DFT results

| formula | space group | system | method | remark | result |
|---|---|---|---|---|---|
| ordered W$_{0.2}$Mo$_{0.8}$N | P$\bar{6}$m2 | - | optB88-vdW | - | density of states within about 0.4 eV of the Fermi energy 0.574 states/eV per atom |
| Ir-Rh-Pt-Al compound Ir$_5$RhPt$_2$Al$_8$ | Fmmm | - | r2SCAN+SOC | - | density of states within about 0.4 eV of the Fermi energy 0.246 states/eV per atom |
| La$_2$Ni$_4$Sb$_2$CN | C2/m | - | PBEsol | - | density of states within about 0.4 eV of the Fermi energy 0.729 states/eV per atom; modulus of rigidity (Hill average) 47.55 GPa; E$_{VRH}$ 126.4 GPa; frequency of the highest optical mode at Γ in the computed cell 875.9 1/cm; ΔH$_{mix}$ relative to LaNi$_2$SbN (Cmcm) and LaNi$_2$SbC (Cmcm) 3.764 meV/atom; ν (Hill average) 0.330 |
| ordered ScSe$_{0.5}$S$_{0.5}$ | P6$_3$/mmc | Br-on-Se substitution (BrSe), 1 of 8 replaced | r²SCAN | - | density of states within about 0.4 eV of the Fermi energy 0.422 states/eV per atom |
| Ti-Nb-Sn compound Ti$_2$NbSn | P4/mmm | Mo-on-Ti substitution (MoTi), 1 of 16 replaced | OFR2 | - | density of states within about 0.4 eV of the Fermi energy 0.823 states/eV per atom |
| YMn2Ge2 | I4/mmm | neutral Ge vacancy (V_Ge), 25-atom supercell | HSE06 | - | density of states within about 0.4 eV of the Fermi energy 0.302 states/eV per atom; spin polarization near E$_F$ -21.24 %; total magnetization of the cell 41.08 Bohr magnetons; maximum local spin moment 4.208 Bohr magnetons |
| Y6Ni2LiCu3Al6 | P-6 | - | r²SCAN | - | density of states within about 0.4 eV of the Fermi energy 0.688 states/eV per atom |
| Mg-Cu-Zn compound MgCu$_3$Zn$_9$ | P$\bar{1}$ | neutral Cu vacancy (VCu) (next to 2 Cu and 8 Zn), periodic cell with 26 atoms | LDA | - | density of states within about 0.4 eV of the Fermi energy 0.251 states/eV per atom |
| UNi$_2$Si$_2$ (uranium nickel silicide) | Fmmm | - | LDA | - | density of states within about 0.4 eV of the Fermi energy 1.569 states/eV per atom; maximum local spin moment 1.431 Bohr magnetons |
| Mg15Bi | P-6m2 | neutral N interstitial, 32-atom cell | mBEEF | - | density of states within about 0.4 eV of the Fermi energy 0.385 states/eV per atom |
| Ti$_3$Ge (titanium germanide) | Cmcm | - | LDA | - | density of states within about 0.4 eV of the Fermi energy 1.146 states/eV per atom |
| Ta-Ru-Pt compound Ta$_2$RuPt | I4/mmm | neutral Ta vacancy (VTa), periodic cell with 32 atoms | r²SCAN | - | density of states within about 0.4 eV of the Fermi energy 0.681 states/eV per atom |
| Cs$_2$NaWF$_6$ (cesium sodium tungsten fluoride) | Fm$\bar{3}$m | neutral Cs vacancy (VCs), periodic cell with 30 atoms | PBEsol | doubtful: the average over energy may be far from the value at the Fermi level itself, and can even change the other way | density of states within about 0.4 eV of the Fermi energy 0.865 states/eV per atom |
| Sr-Ag-Ga-Sn compound SrAg$_2$GaSn | I4mm | Zn-on-Ag substitution (ZnAg), 1 of 10 replaced | r²SCAN | - | density of states within about 0.4 eV of the Fermi energy 0.391 states/eV per atom |
| AlBiS2 | P-1 | - | r²SCAN | - | density of states within about 0.4 eV of the Fermi energy 0.108 states/eV per atom |
| Au$_6$Si (gold silicide) | R$\bar{3}$ | - | HSE06 | - | density of states within about 0.4 eV of the Fermi energy 0.236 states/eV per atom |
| L12 PtNi$_3$ | Pm$\bar{3}$m | Ir-on-Pt substitution (IrPt), 1 of 8 replaced | PBEsol | - | density of states within about 0.4 eV of the Fermi energy 1.547 states/eV per atom; spin polarization near E$_F$ -42.13 %; total magnetization of the cell 17.96 Bohr magnetons; maximum local spin moment 0.668 Bohr magnetons |
| Sc-Ni-Zn compound Sc$_6$NiZn$_5$ | Cmmm | - | HISS | - | density of states within about 0.4 eV of the Fermi energy 0.455 states/eV per atom |
| Ta-Mo compound Ta$_5$Mo$_3$ | Pmm2 | - | r²SCAN | - | density of states within about 0.4 eV of the Fermi energy 0.867 states/eV per atom |
| TaSn$_3$S$_4$Se$_4$ | Pm | As-on-Se substitution (AsSe) (site 1 of 3), 1 of 8 replaced | HSE06+D3(BJ) | - | density of states within about 0.4 eV of the Fermi energy 0.122 states/eV per atom |
| AlB$_2$ (aluminum diboride) | P6/mmm | - | optB88-vdW | - | density of states within about 0.4 eV of the Fermi energy 0.124 states/eV per atom |
| Fe-Pt-Pd-Ni compound Fe$_6$Pt$_2$PdNi | P4mm | Ga-on-Pt substitution (GaPt) (site 2 of 2), dopant: Ga, 12.5% | PBEsol | - | density of states within about 0.4 eV of the Fermi energy 0.946 states/eV per atom; spin polarization near E$_F$ -34.10 %; total magnetization of the cell 70.21 Bohr magnetons; maximum local spin moment 2.857 Bohr magnetons |
| YCu$_6$O$_8$ (yttrium copper oxide) | Fm$\bar{3}$m | - | r2SCAN+D3(BJ) | - | density of states within about 0.4 eV of the Fermi energy 0.432 states/eV per atom |
| HfPt4In | P21/m | Fe substituting for Pt (next to 3 Hf, 1 In and 8 Pt), 1 in 16 | HSE06 | - | density of states within about 0.4 eV of the Fermi energy 0.242 states/eV per atom; spin polarization near E$_F$ -13.51 %; total magnetization of the cell 3.663 Bohr magnetons; maximum local spin moment 3.459 Bohr magnetons |
| Pt-Ni-Ga compound Pt$_2$Ni$_8$Ga | C2/m | - | r²SCAN | - | density of states within about 0.4 eV of the Fermi energy 0.986 states/eV per atom; spin polarization near E$_F$ -59.10 %; maximum local spin moment 0.698 Bohr magnetons |
| Nb-W-Zn compound Nb$_{14}$WZn | P4/mmm | - | optB88-vdW | - | density of states within about 0.4 eV of the Fermi energy 1.066 states/eV per atom |
| Lu-Ag-Sn compound LuAgSn | P$\bar{6}$2m | - | r2SCAN+SOC | - | density of states within about 0.4 eV of the Fermi energy 0.158 states/eV per atom |
| Ir-Cu-Al compound IrCu$_2$Al$_3$ | P4/mmm | neutral Cu vacancy (VCu), periodic cell with 24 atoms | HSE06 | - | density of states within about 0.4 eV of the Fermi energy 0.253 states/eV per atom |
| Lu-Pd-Au compound LuPd$_2$Au$_2$ | C2/m | - | HISS | - | density of states within about 0.4 eV of the Fermi energy 0.321 states/eV per atom |
| La8SiGe5 | I-4 | neutral N interstitial, 28-atom cell | GAM | doubtful: the average over energy may be far from the value at the Fermi level itself, and can even change the other way | density of states within about 0.4 eV of the Fermi energy 0.872 states/eV per atom |
| Sc$_5$Te$_2$ (scandium telluride) | Cmcm | neutral Te vacancy (VTe) (site 1 of 2), periodic cell with 28 atoms | LDA | - | density of states within about 0.4 eV of the Fermi energy 1.120 states/eV per atom |
| Zr$_4$CO | Pnc2 | neutral Zr self-interstitial (Zr$_{i}$), periodic cell with 24 atoms | HISS | - | density of states within about 0.4 eV of the Fermi energy 0.416 states/eV per atom |